{"compound": "gas-phase dissociation SnEt3Cl → SnEt2Cl + C2H5", "method": "r²SCAN-D4//ωB97X-D3(BJ)", "remark": "not checked against measurements", "dissociation energy at 0 K [eV]": 2.40}
{"compound": "(111) surface of germanium with every outermost atom terminated by a single hydrogen atom", "system": "etch step (*Ge)3GeH + H2O(g) → (*Ge)2GeH(OH) + *GeH (H2O breaking the Ge-Ge back bond), 1.25 nm² cell", "method": "r²SCAN+rVV10", "outward dipole moment of the cell at the TS relative to the unreacted surface [e Å]": 0.10, "net charge on the reacting O atom at the transition state from Hirshfeld population analysis [e]": -0.20, "net charge on the reacting H atom at the transition state from Hirshfeld population analysis [e]": 0.01, "Δμ_z per cell (surface with adsorbed products − initial surface, z pointing out of the surface) [e Å]": 0.11}
{"compound": "amorphous In-Ga-Zn-O (In:Ga:Zn = 4:1:1)", "system": "O atom (bonded to 4 In; 3.22 Å from the defect) at an O vacancy (charge 0; the missing O was bonded to 3 In and 1 Zn; nearest metals Zn at 1.9 Å, In at 2.0 Å, In at 2.1 Å, In at 2.3 Å and In at 3.7 Å)", "method": "DFT (r2SCAN)", "remark": "not checked against measurements; a learned potential made the glass; it may ionize in a larger cell; with the core hole its sign may differ", "ΔE_B(O 1s, initial state) with respect to the pristine-film O average [eV]": 0.22, "change in the atom's initial-state O 1s binding energy on introducing the defect [eV]": 0.14}
{"compound": "Ga3≡N• dangling bond near the Si₃N₄/polar GaN interfaces", "system": "0.8 Å into the GaN from interface 2, the N face, (000-1), of GaN against Si3N4, total charge +1, reaction: N-H + H on an anion → bare N + H2", "method": "hybrid DFT (HSE06)", "remark": "one path at one site in one model; more than one step, with one saddle converged; a lower spin state wasn't relaxed; not checked against measurements", "transition-state energy relative to an isolated neutral dangling bond, gas-phase H₂ and a hole at the valence-band maximum of GaN [eV]": -0.08}